* Cd2HgTe3 [C2], V substituting for Cd, 12.5% V: PBEsol+DMFT largest persistent d-electron local moment in the paramagnet 3.118 μ_B, largest unscreened (instantaneous) d-shell local moment 3.283 μ_B
* strontium gallium aluminum silicide Sr₂Ga₆Al₇Si [Immm], close pair: DFT-PBEsol N(E) within ~0.4 eV of E_F 0.309 states/eV per atom, pair binding energy (negative = bound) 0.201 eV
* Sc₃CoIn intermetallic [P6₃/mmc], substitutional Ni impurity at the Co site (Ni_Co), 1 in 6: DFT-PBEsol ΔE_sub -0.1 eV
* ZrTi₂Pd₃GeSi₂ [Cm]: optPBE-vdW (remark: doubtful: it includes the strain energy of another functional's geometry) formation enthalpy -0.6 eV/atom
* WSO2 [P4/mmm]: DFT-PBEsol bulk elastic modulus 181 GPa
* Sr₂CuO₂BrI [I4mm]: DFT-r2SCAN N(E) within ~0.4 eV of E_F 0.144 states/eV per atom
* Ge₅Si₂ [Cm], neutral Si vacancy (V_Si) (site 2 of 4), 42-atom cell: DFT-HSE06 computed widest DOS gap near the Fermi level E_F 0.352 eV, computed occupied-unoccupied gap 0.000 eV
* L12-ordered AgCu₃: DFT-r2SCAN (remark: doubtful) mean magnitude of the group velocity on the Fermi surface 9.016 10⁵ m/s
* B19 MoRh, (001) surface plane, 4.8 Å film: HISS (remark: doubtful: it includes the strain energy of another functional's geometry) surface formation energy 2.6 J/m²
* Zr7P4 [P-1], As substituting for P (site 4 of 4), 1 in 16: WC (remark: doubtful: it includes the strain energy of another functional's geometry) ΔE_sub 0.6 eV
* AuSnBi₂ intermetallic [Pmmn], (100) surface plane, 7.8 Å film: DFT-HSE06 work function 4.3 eV
* Cs₃Rb₃Bi₂ intermetallic [P3m1], (11-20) surface plane, 16.1 Å film: DFT-PBEsol mean distance to the closest neighbouring atom 3.773 Å, distance between the top and bottom atomic planes of the slab 15.36 Å, smallest interatomic separation 3.596 Å